Computed values

formula, space group, case, method, result
ordered WGe0.75Si1.25, Amm2, -, LDA, electronic density of states near the Fermi level (within about 0.4 eV) 0.183 states/eV per atom
Sn5Se6, C2/m, "In incorporated on the Sn sublattice (site 3 of 3), 20% In", PBEsol, electronic density of states near the Fermi level (within about 0.4 eV) 0.361 states/eV per atom
MnPdCoNi5, Amm2, -, r²SCAN, electronic density of states near the Fermi level (within about 0.4 eV) 0.897 states/eV per atom; DOS spin polarization near EF -66.36 %; largest local magnetic moment (spin contribution) 3.686 Bohr magnetons; energy relative to the composition-weighted average of MnPdNi6 and MnPdCo6 in their P-6m2 forms -5.400 meV atom⁻¹
Sr2CaInN, P4/mmm, "Hf incorporated on the Sr sublattice, 1 in 12", optB88-vdW, electronic density of states near the Fermi level (within about 0.4 eV) 0.731 states/eV per atom
WVS3Se, P3m1, -, r²SCAN, electronic density of states near the Fermi level (within about 0.4 eV) 0.180 states/eV per atom; DOS spin polarization near EF -48.02 %; largest local magnetic moment (spin contribution) 0.972 Bohr magnetons
Sc3Co2RhPt6, C2/m, -, SOGGA11, electronic density of states near the Fermi level (within about 0.4 eV) 0.958 states/eV per atom; DOS spin polarization near EF -40.93 %; largest local magnetic moment (spin contribution) 1.616 Bohr magnetons; energy relative to the composition-weighted average of ScRhPt2 and ScCoPt2 in their P4/mmm forms 1.986 meV atom⁻¹
Sn7Ge2Si7, P2, "Ga substituting for Sn (site 4 of 5), 1 in 14", r2SCAN+SOC, electronic density of states near the Fermi level (within about 0.4 eV) 0.148 states/eV per atom
MgLa2RhO6, P21/c, -, SOGGA, electronic density of states near the Fermi level (within about 0.4 eV) 0.498 states/eV per atom; DOS spin polarization near EF -35.33 %; largest local magnetic moment (spin contribution) 0.563 Bohr magnetons